## unimolecular gas-phase decomposition of Co(CO)2(NO) to Co(CO)(NO) + CO
CCSD(T)//ωB97X-D3(BJ) results
remark: not checked against measurements; some of this molecule's thresholds have a large triples correction
bond dissociation energy at 0 K: 1.62 eV

## the gas-phase dissociation FeH(CO)2 → Fe(CO)2 + H
ωB97M-V//ωB97X-D3(BJ) results
remark: not checked against measurements; the double hybrid and the other functionals disagree; a ground state's spin is unsure
bond dissociation energy at 0 K: 2.48 eV

## TaCl3 → TaCl2 + Cl (gas phase)
B2GP-PLYP-D3(BJ)//ωB97X-D3(BJ) results
remark: not checked against measurements; a ground state's spin is unsure
bond dissociation energy at 0 K: 4.87 eV

## the gas-phase dissociation WO2Br2 → WOBr2 + O
ωB97M-V//ωB97X-D3(BJ) results
remark: not checked against measurements; a ground state's spin is unsure
bond dissociation energy at 0 K: 6.81 eV

## gas-phase dissociation AlMe2(OSiH3) → AlMe(OSiH3) + CH3
B2GP-PLYP-D3(BJ)//ωB97X-D3(BJ) results
remark: not checked against measurements
bond dissociation energy at 0 K: 3.44 eV

## gas-phase dissociation GaH3(OMe2) → GaH2(OMe2) + H
r2SCAN-D4//ωB97X-D3(BJ) results
remark: not checked against measurements
bond dissociation energy at 0 K: 3.42 eV

## the gas-phase dissociation HfH2 → HfH + H
B2GP-PLYP-D3(BJ)//ωB97X-D3(BJ) results
remark: not checked against measurements
bond dissociation energy at 0 K: 2.81 eV

## gas-phase dissociation MnCp(NH2) → MnCp + NH2
PBE0-D3(BJ)//ωB97X-D3(BJ) results
remark: not checked against measurements
bond dissociation energy at 0 K: 3.17 eV

## WH4 → WH3 + H (gas phase)
ωB97M-V//ωB97X-D3(BJ) results
remark: not checked against measurements
bond dissociation energy at 0 K: 2.95 eV

## PHCl2 → PHCl + Cl (gas phase)
ωB97M-V//ωB97X-D3(BJ) results
remark: not checked against measurements
bond dissociation energy at 0 K: 3.38 eV

## gas-phase dissociation dmap → (CH3)2NCH2CHO + CH3, parent molecule: 1-dimethylamino-2-propoxyl radical
PBE0-D3(BJ)//ωB97X-D3(BJ) results
remark: not checked against measurements
bond dissociation energy at 0 K: 0.64 eV

## the gas-phase dissociation TaCl2Br2 → TaClBr2 + Cl
r2SCAN-D4//ωB97X-D3(BJ) results
remark: not checked against measurements; a ground state's spin is unsure
bond dissociation energy at 0 K: 4.55 eV

## the gas-phase dissociation SiH → Si + H
PBE0-D3(BJ)//ωB97X-D3(BJ) results
remark: not checked against measurements
bond dissociation energy at 0 K: 2.97 eV

## the gas-phase dissociation GaH(OiPr) → GaH + OiPr
r2SCAN-D4//ωB97X-D3(BJ) results
remark: not checked against measurements
bond dissociation energy at 0 K: 2.49 eV

## the gas-phase dissociation MoCl2(PMe3) → MoCl(PMe3) + Cl
B2GP-PLYP-D3(BJ)//ωB97X-D3(BJ) results
remark: not checked against measurements
bond dissociation energy at 0 K: 4.10 eV

## gas-phase dissociation AsH2(OtBu) → AsH(OtBu) + H
PBE0-D3(BJ)//ωB97X-D3(BJ) results
remark: not checked against measurements
bond dissociation energy at 0 K: 2.79 eV

## gas-phase dissociation SiH3(iPr) → SiH2(iPr) + H
B2GP-PLYP-D3(BJ)//ωB97X-D3(BJ) results
remark: not checked against measurements
bond dissociation energy at 0 K: 3.84 eV

## GeFCl → GeF + Cl (gas phase)
ωB97M-V//ωB97X-D3(BJ) results
remark: not checked against measurements
bond dissociation energy at 0 K: 4.23 eV

## the gas-phase dissociation GeOCl2 → GeOCl + Cl
r2SCAN-D4//ωB97X-D3(BJ) results
remark: not checked against measurements
bond dissociation energy at 0 K: 3.27 eV

## NCO → CO + N (gas phase), parent molecule: the neutral radical of the isocyanato ligand
B2GP-PLYP-D3(BJ)//ωB97X-D3(BJ) results
remark: not checked against measurements
bond dissociation energy at 0 K: 2.42 eV

## gas-phase dissociation In(OMe)2 → In(OMe) + OCH3
r2SCAN-D4//ωB97X-D3(BJ) results
remark: not checked against measurements
bond dissociation energy at 0 K: 1.19 eV

## the gas-phase dissociation GeCl3(NHMe) → GeCl3 + NHMe
B2GP-PLYP-D3(BJ)//ωB97X-D3(BJ) results
remark: not checked against measurements
bond dissociation energy at 0 K: 3.36 eV

## the gas-phase dissociation MoOCl2 → MoOCl + Cl
PBE0-D3(BJ)//ωB97X-D3(BJ) results
remark: not checked against measurements
bond dissociation energy at 0 K: 4.38 eV

## the gas-phase dissociation HfF4(OH2) → HfF4 + H2O
r2SCAN-D4//ωB97X-D3(BJ) results
remark: not checked against measurements
bond dissociation energy at 0 K: 0.74 eV